| Crystal | Case | Method | Remark | Result |
|---|---|---|---|---|
| rock salt AlN with Ga on 4.17% of the cation sites and Y on 4.17% of the cation sites | stress-free, one quasi-random Al44Ga2Y2N48 cell | PBEsol | not checked against measurements | unit-cell edge length a 4.101 angstrom |
| amorphous mixed oxide of indium, gallium and zinc in the atomic proportions 1:2:1 | O atom (bonded to 1 In and 2 Ga; 3.18 Å from the defect) at an O vacancy holding two H (charge 0; as two H on metals; the missing O was bonded to 1 In, 1 Ga and 1 Zn; nearest metals Zn at 1.8 Å, Ga at 2.1 Å, In at 2.6 Å, Ga at 3.1 Å and Ga at 3.2 Å) | LAK on r2SCAN geometries | such values missed their lab check; a learned potential made the glass | C_Q (e²qQ/h) of ¹⁷O 4.86 MHz |